L12 CrPt3 (space group Pm-3m) (+0.75% biaxial strain in the (110) plane) was studied in PET-OMat-S (machine-learned potential), where its ΔE vs. the undeformed cell equals 1.876 meV atom⁻¹ and its average in-plane normal stress (+ tensile, − compressive) equals 2.670 GPa. Ti2CuAl3 (space group R-3m, No. 166) ((11-20) in-plane biaxial strain of +1.5%) was studied in MACE-MPA-0 (machine-learned potential), where its ΔE vs. the undeformed cell equals 5.304 meV atom⁻¹ and its average in-plane normal stress (+ tensile, − compressive) equals 3.581 GPa. Within r2SCAN, KNaTiF6 (space group P312, No. 149) (+3% (10-10) biaxial strain, out-of-plane dimension fixed) is found to have a ΔE vs. the undeformed cell of 4.632 meV atom⁻¹ and an average in-plane normal stress (+ tensile, − compressive) of 1.401 GPa. GaAl3AsSb3 (space group R3m) (+1.5% uniaxial strain along [1-100]) was studied in PET-OMat-S+D3(BJ) (machine-learned potential), where its ΔE vs. the undeformed cell equals 1.543 meV atom⁻¹ and its tension-positive uniaxial stress equals 1.202 GPa. Within SevenNet-0 (machine-learned potential), SrAg2Ga (space group R-3m) (-0.8% uniaxial strain along [1-100]) is found to have a ΔE vs. the undeformed cell of 0.263 meV atom⁻¹ and a tension-positive uniaxial stress of -0.423 GPa. Within PET-OMat-S (machine-learned potential), KHBr2 (space group R-3m) (-3.6% uniaxial strain along [1-100]) is found to have a ΔE vs. the undeformed cell of 0.942 meV atom⁻¹ and a tension-positive uniaxial stress of -0.186 GPa. wurtzite ZnO (space group P63mc, No. 186) ([1-100]–[11-20] shear strain: +1.5%) was studied in Tersoff (force field), where its ΔE vs. the undeformed cell equals 0.392 meV atom⁻¹ and its shear stress equals 0.704 GPa. ZrO2 (space group P42/nmc, No. 137) (under uniaxial strain of +3% in the [100] direction, other dimensions fixed) was studied in TM, where its ΔE vs. the undeformed cell equals 10.50 meV atom⁻¹ and its tension-positive uniaxial stress equals 10.03 GPa. Within rev-vdW-DF2, GaAlTeS (space group P3m1) (-1.6% biaxial strain in the (0001) plane) is found to have a ΔE vs. the undeformed cell of 4.293 meV atom⁻¹ and an average in-plane normal stress (+ tensile, − compressive) of -1.664 GPa. Within BLYP, rhombohedral KNbO3 (space group R3m) (+4.5% uniaxial strain along [11-20], other dimensions held) is found to have a ΔE vs. the undeformed cell of 14.20 meV atom⁻¹ and a tension-positive uniaxial stress of 6.431 GPa. cristobalite-type AlPO4 (space group I-4) (-3% biaxial strain in the (001) plane) was studied in LDA, where its ΔE vs. the undeformed cell equals 3.384 meV atom⁻¹ and its average in-plane normal stress (+ tensile, − compressive) equals -0.860 GPa. Within r2SCAN, Ag2ZnGeTe4 (space group I-4, No. 82) ([100]–[001] shear strain: +1.2%) is found to have a ΔE vs. the undeformed cell of 0.320 meV atom⁻¹ and a shear stress of 0.282 GPa. AlBAs2 (space group P-4m2) (+1% biaxial strain in the (001) plane) was studied in r2SCAN, where its ΔE vs. the undeformed cell equals 1.999 meV atom⁻¹ and its average in-plane normal stress (+ tensile, − compressive) equals 1.755 GPa. Within r2SCAN, Pb3Sn2Se4Te (space group R3m) (+4.5% shear strain between [0001] and [1-100]) (remark: doubtful: the cells may differ in a second way, such as a distortion that only some of them made, so their differences needn't come from the stated change) is found to have a ΔE vs. the undeformed cell of 4.849 meV atom⁻¹ and a shear stress of 1.526 GPa. Within SevenNet-0+D3(BJ) (machine-learned potential), Bi3SbS4Br4 (space group P1, No. 1) (+2.4% (100) biaxial strain, out-of-plane dimension fixed) is found to have a ΔE vs. the undeformed cell of 5.497 meV atom⁻¹ and an average in-plane normal stress (+ tensile, − compressive) of 1.225 GPa. Within GFN1-xTB (tight binding), In5N4P (space group R3m, No. 160) ([0001] axis strained uniaxially by -2.25%) is found to have a ΔE vs. the undeformed cell of 2.541 meV atom⁻¹ and a tension-positive uniaxial stress of -1.983 GPa. CaZr2TeO8 (space group Cmmm, No. 65) ((001) in-plane biaxial strain of +1.5%) was studied in PBEsol, where its ΔE vs. the undeformed cell equals 5.330 meV atom⁻¹ and its average in-plane normal stress (+ tensile, − compressive) equals 4.389 GPa. Within PBEsol0, Ga5N3As2 (space group R3m, No. 160) ((10-10) in-plane biaxial strain of +2%) is found to have a ΔE vs. the undeformed cell of 9.909 meV atom⁻¹ and an average in-plane normal stress (+ tensile, − compressive) of 5.423 GPa. ordered Ga0.75Al0.25N (space group P-43m, No. 215) ((001) in-plane biaxial strain of +2.4%) was studied in r2SCAN, where its ΔE vs. the undeformed cell equals 10.54 meV atom⁻¹ and its average in-plane normal stress (+ tensile, − compressive) equals 6.049 GPa. rock-salt AlN ((001) in-plane biaxial strain of -1.2%) was studied in WC, where its ΔE vs. the undeformed cell equals 4.029 meV atom⁻¹ and its average in-plane normal stress (+ tensile, − compressive) equals -6.389 GPa. Within HSE06, Y3Co2Ga (space group P4/mmm, No. 123) (-2.25% (001) biaxial strain, out-of-plane dimension fixed) (remark: doubtful) is found to have a ΔE vs. the undeformed cell of 11.07 meV atom⁻¹. Within r2SCAN, Ag2HgBr2I2 (space group P1, No. 1) ((010) in-plane biaxial strain of +0.75%) is found to have a ΔE vs. the undeformed cell of 0.161 meV atom⁻¹ and an average in-plane normal stress (+ tensile, − compressive) of 0.099 GPa. HgZn3Se2Te2 (space group R3m, No. 160) ([1-100] axis strained uniaxially by -1%) was studied in r²SCAN+D3(BJ), where its ΔE vs. the undeformed cell equals 0.490 meV atom⁻¹ and its tension-positive uniaxial stress equals -0.577 GPa. InB3N4 (space group P-43m, No. 215) ((111) in-plane biaxial strain of +2%) was studied in r2SCAN, where its ΔE vs. the undeformed cell equals 9.948 meV atom⁻¹ and its average in-plane normal stress (+ tensile, − compressive) equals 10.06 GPa. Within rSCAN, Rb2NaP (space group P63/mmc, No. 194) ((0001) in-plane biaxial strain of -0.75%) is found to have a ΔE vs. the undeformed cell of 0.547 meV atom⁻¹ and an average in-plane normal stress (+ tensile, − compressive) of -0.274 GPa. Within PET-OMat-S (machine-learned potential), Ba2CdB2O6 (space group C2/m, No. 12) ([010] axis strained uniaxially by +2%) is found to have a ΔE vs. the undeformed cell of 2.572 meV atom⁻¹ and a tension-positive uniaxial stress of 2.836 GPa. ZrSn2S5Se (space group P3m1, No. 156) ((0001) in-plane biaxial strain of -1.6%) was studied in PET-OMat-S+D3(BJ) (machine-learned potential), where its ΔE vs. the undeformed cell equals 5.634 meV atom⁻¹ and its average in-plane normal stress (+ tensile, − compressive) equals -2.532 GPa. Within r2SCAN, Cu2HgSiSe4 (space group I-42m) (-3% biaxial strain in the (001) plane) is found to have a ΔE vs. the undeformed cell of 9.685 meV atom⁻¹ and an average in-plane normal stress (+ tensile, − compressive) of -2.359 GPa. B4N2PAs (space group R3m, No. 160) (under uniaxial strain of +2.4% in the [11-20] direction, other dimensions fixed) was studied in SevenNet-l3i5 (machine-learned potential), where its ΔE vs. the undeformed cell equals 3.222 meV atom⁻¹ and its tension-positive uniaxial stress equals 4.379 GPa. Cu2Bi2O2SSe (space group P4mm, No. 99) (under uniaxial strain of +2.4% in the [001] direction, other dimensions fixed) was studied in r²SCAN+D4, where its ΔE vs. the undeformed cell equals 2.967 meV atom⁻¹ and its tension-positive uniaxial stress equals 2.579 GPa. Mg3BN3 (space group P4/mmm) (-1% biaxial strain in the (001) plane) was studied in PET-OMat-S (machine-learned potential), where its ΔE vs. the undeformed cell equals 1.699 meV atom⁻¹ and its average in-plane normal stress (+ tensile, − compressive) equals -2.537 GPa. ordered In0.25Ga0.75N (space group P-4m2, No. 115) ([100] axis strained uniaxially by +2.25%) was studied in LDA, where its ΔE vs. the undeformed cell equals 4.348 meV atom⁻¹ and its tension-positive uniaxial stress equals 5.227 GPa.